Calculated properties

| Compound | Space group | Theory | Formation energy [eV/atom] | lab value |
|---|---|---|---|---|
| U5Co6B2 | P6/mmm | DFT-r2SCAN | -0.14 | - |
| CsBiHf2O6 | Pmc21, No. 26 | DFT-r2SCAN | -2.82 | - |
| LiCuS | Ibam, No. 72 | HSEsol | -0.86 | - |
| MgNiO2 | I41/amd, No. 141 | r²SCAN+U | -2.15 | - |
| Co2Sc3F15 | P2/m, No. 10 | r²SCAN+U | -3.39 | - |
| BaTi2As2O | P4/mmm, No. 123 | DFT-r2SCAN | -1.82 | - |
| CsCrF5 | Immm | r²SCAN+U | -2.85 | - |
| NaAlSnO4 | P-6, No. 174 | DFT-r2SCAN | -2.35 | - |
| Y5Ir2 | C2/c, No. 15 | DFT-r2SCAN | -0.69 | - |
| MgAl2O4 | Imma, No. 74 | DFT-r2SCAN | -3.21 | MgAl2O4 (Fd-3m): formation enthalpy = -2299.1 kJ/mol, or -3.4041 eV/atom (298.15 K, oxide melt solution calorimetry) |
| NaAgF3 | C2/c, No. 15 | DFT-r2SCAN | -1.97 | - |
| CrAlGe | Fdd2, No. 43 | DFT-r2SCAN | -0.05 | - |